At the HSE06 hybrid DFT level, germanium substituting for aluminum in Fe2Al3Si (Fd-3m) (1 in 12) shows a substitution energy of 0.70 eV.

According to SevenNet-0 (machine-learned potential), a neutral vacant platinum site (site 5 of 5) in Y2Pt8P (Cm) (33-atom cell, from the pure elements) has a formation energy of 1.04 eV.

At the HISS level, a neutral vacant barium site in Ba2SrPd4Sn3 (P-4m2) (30-atom cell) shows a density of states within about 0.4 eV of the Fermi level of 0.430 states/eV per atom.

According to HSE03, the (11-20) surface of Pt2NiCuAl6 (P3m1) (8.3 Å film) has a density of states within about 0.2 eV of the Fermi level of 0.308 states/eV per atom.

According to r2SCAN meta-GGA, a neutral vacant gold site (site 4 of 5) in PdAu12Ag3 (P4/mmm) (32-atom cell) has a density of states within about 0.4 eV of the Fermi level of 0.291 states/eV per atom.

At the HSE06+D3(BJ) level, Ni2PTe2 (P6_3/mmc) shows a density of states within about 0.4 eV of the Fermi level of 0.407 states/eV per atom.

At the DFT (PBEsol) level, Fe2CoPd (P4/mmm) shows a bulk modulus of 202 GPa.

According to HISS, In3GaAl2N6 (R3) has a computed widest gap near the Fermi level of 2.727 eV and a computed gap between filled and empty levels of 2.727 eV.

According to HSE06 hybrid DFT, neutral interstitial hydrogen in Ca2RhPt3 (R-3m) (24-atom cell) has a density of states within about 0.4 eV of the Fermi level of 0.419 states/eV per atom.

According to DFT (PBEsol), SrEuAu2Zn4Ge2 (Amm2) has a mean distance from Sr to its 16 nearest neighbours of 3.358 Å.

According to optB88-vdW, antimony substituting for bismuth in Zr2BiAs (P6_3/mmc) (1 in 8) has a density of states within about 0.4 eV of the Fermi level of 0.363 states/eV per atom.

According to r2SCAN+rVV10, the (110) face of Cr3Si4 (I4/mmm) (4.3 Å film) has a magnetic moment of 0.27 μB per atom.

According to HSEsol, ordered Ag3In0.5Al0.5 (R-3) has a computed band gap of 0.00 eV.

At the r2SCAN+rVV10 level, manganese substituting for chromium in CrNi6Sn (P4/mmm) (1 in 4) (remark: doubtful: the cells may be in different spin or electronic states, so their differences needn't come from the stated change) shows a density of states within about 0.4 eV of the Fermi level of 0.883 states/eV per atom, a spin polarisation near the Fermi level of 7.52 % and a net spin moment of the cell of 18.58 μB.

At the DFT (PBEsol) level, As substituting for Cu in stannite Cu2CdSnSe4 (I-42m) (25% As) shows a computed gap between filled and empty levels of 0.000 eV.

At the PBEsol+SOC level, the (100) face of LaRuFeP2 (I-4m2) (3.9 Å film) (remark: doubtful: it includes the strain energy of another functional's geometry) shows a surface energy of 1.76 J/m².